With r²SCAN, we obtain for MnNiGa2 [P4/mmm] a σ_abs/V for a small spherical nanoparticle in water at λ = 400–700 nm of 17 μm²/μm³ and a σ_abs/V for a small spherical nanoparticle in water at λ = 700–1350 nm of 7.2 μm²/μm³. With r²SCAN, we obtain for hexagonal ErCdGa [P-62m, hexagonal] a σ_abs/V for a small spherical nanoparticle in water at λ = 400–700 nm of 11 μm²/μm³ and a σ_abs/V for a small spherical nanoparticle in water at λ = 700–1350 nm of 3.7 μm²/μm³.